{"formula": "Al2SnSe", "sg": "I-42d", "case": "+1% biaxial strain in the (110) plane", "xc": "r2SCAN meta-GGA", "static dielectric constant": 14.3}
{"formula": "AlSr2GeP", "sg": "P21/m", "xc": "r²SCAN0", "calculated minimum direct band gap [eV]": 1.158}
{"formula": "Hf3TiPd2", "sg": "P4mm", "xc": "PET-OMat-S (machine-learned potential)", "incompressibility [GPa]": 131}
{"formula": "H3S2", "sg": "P1", "xc": "HSE06+BSE", "exciton binding energy (lowest direct state) [eV]": 2.255, "optical gap (lowest bright exciton) [eV]": 3.882, "index of refraction at 589 nm (excitons included)": 1.917}
{"formula": "NaLaPbSeTe2", "sg": "Cmcm", "xc": "DFT-LDA", "atomic volume [Å3/atom]": 29.4}
{"formula": "TaAuCuZn", "sg": "F-43m", "xc": "DFT (PBEsol)", "incompressibility [GPa]": 181}
{"formula": "Mg5Sr", "sg": "P6/mmm", "xc": "r2SCAN meta-GGA", "formation energy [eV atom⁻¹]": -0.05}
{"formula": "ScIn3O6", "sg": "R-3", "case": "with the lattice vectors of Y3ScO6", "xc": "r2SCAN meta-GGA", "lowest q = 0 optical phonon frequency ν_opt (minus sign if imaginary) [cm^-1]": 89.87, "ε∞ (isotropic average)": 4.590, "n_avg (long-wavelength limit, mean over directions)": 2.142, "optical anisotropy Δn (ne − no)": -0.052}
{"formula": "InPdAu2", "sg": "I4/mmm", "xc": "HSE06 hybrid DFT", "remark": "doubtful: it includes the strain energy of another functional's geometry", "formation energy [eV atom⁻¹]": -0.36}
{"formula": "TiNa2TeO6", "sg": "R3", "xc": "r²SCAN+D3(BJ)-ATM", "ε∞ (isotropic average)": 3.590, "n_avg (long-wavelength limit, mean over directions)": 1.895, "optical anisotropy Δn (ne − no)": -0.351}
{"formula": "Sc3CaBa4Sb4", "sg": "I-42m", "xc": "PET-OMat-S (machine-learned potential)", "formation energy [eV atom⁻¹]": -0.76}
{"formula": "SnAg2BaTe4", "sg": "I222", "xc": "SevenNet-0 (machine-learned potential)", "remark": "without LO-TO splitting", "top zone-centre optical mode [cm^-1]": 150}